Al$_{3}$As$_{2}$Sb [P6$_{3}$mc, no. 186], (10$\bar{1}$0) slab, film thickness 10.7 Å | r2SCAN+rVV10 | ionization potential 4.99 eV
K$_{2}$AuBi [Cmcm, no. 63], Si replacing Bi, 1 in every 8 substituted | PBEsol | substitution energy 1.23 eV
LaYRuCu, thin (110)-oriented layer, around 7 angstroms thick, outermost copper swapped out for gold | vdW-DF | work function 2.79 eV
BaSi2 [P6/mmm] | r2SCAN-L | density of states within about 0.4 eV of the Fermi level 0.544 states/eV per atom
A15 Mo$_{3}$Al, In replacing Al, 1 in every 8 substituted | PBEsol | substitution energy 1.59 eV
chalcopyrite ZnGeN$_{2}$ | PBEsol | bulk modulus 182 GPa
Bi$_{2}$Al$_{4}$O$_{9}$ [Pbam, no. 55], P replacing O (site 2 of 4), 1 in every 18 substituted | PBEsol (remark: doubtful: the k-mesh, or the interpolation on it, may be too coarse) | net spin moment of the cell 0.500 μB | largest spin moment on one atom 0.191 μB
CuIn$_{2}$S$_{2}$Se$_{2}$ [C2, no. 5], neutral Se on the Cu site, supercell of 35 atoms | PBEsol | density of states within about 0.4 eV of the Fermi level 0.451 states/eV per atom
K$_{2}$Mg$_{2}$Si$_{2}$O$_{7}$ [P$\bar{3}$1m, no. 162], (10$\bar{1}$0) slab, film thickness 13.2 Å | HSE06 | mean distance to the nearest neighbour 1.854 Å | distance between the film's outermost nuclei 12.69 Å | shortest distance between two atoms 1.622 Å
Sc$_{3}$Ru$_{3}$Ge$_{2}$Si [P$\bar{6}$2m, no. 189], neutral Ru vacancy, supercell of 27 atoms | r2SCAN | mean outward shift of the defect site's first shell of neighbours -0.019 Å | largest shift of a host atom 0.126 Å
Pt$_{7}$Cu [Fm$\bar{3}$m, no. 225], Zn replacing Pt (next to 12 Pt), 1 in every 28 substituted | PBEsol | density of states within about 0.4 eV of the Fermi level 1.069 states/eV per atom
Sc$_{4}$GaGeC$_{2}$ [P$\bar{6}$m2, no. 187], (11$\bar{2}$0) slab, film thickness 6.5 Å | HSE06 | theoretical band gap 0.00 eV
Mg$_{2}$Cd$_{3}$ZnSe$_{6}$ [Cm, no. 8], neutral Mg vacancy (site 2 of 2), supercell of 36 atoms | r2SCAN+D4 (remark: doubtful: the moment doesn't fit the electron count, so bands are partly filled on this k-mesh) | net spin moment of the cell 1.413 μB | largest spin moment on one atom 0.196 μB
Y2Pd2Al [P4/mbm], neutral Pd vacancy, 30-atom cell | r2SCAN+SOC | density of states within about 0.4 eV of the Fermi level 0.605 states/eV per atom
GaTaO$_{4}$ [Pna2$_{1}$, no. 33], (010) slab, film thickness 4.6 Å | PBEsol | ionization potential 8.17 eV
TiMnSb [P4/nmm, no. 129], (100) slab, film thickness 8.1 Å | BLYP (remark: doubtful) | net moment 0.21 μB per atom